Simulation summary

Formula  Case  Functional  Remark  E_CBM - E(+/0) [eV]  E_CBM - E(0/-) [eV]  E(+/0) - E_VBM [eV]  E(0/-) - E_VBM [eV]
N on O's site in amorphous InGaZnO4 (cooled at 3 K/ps)  at an O site originally bonded to Ga at 1.85 Å, Zn at 2.03 Å, Zn at 2.07 Å, Zn at 2.09 Å  DD-PBE0  a learned potential made the glass; not checked against measurements, and a related check on crystals missed; a single hole may be bound too weakly; one site in one model; includes a lasting rearrangement of the glass  1.07  1.45  2.52  2.14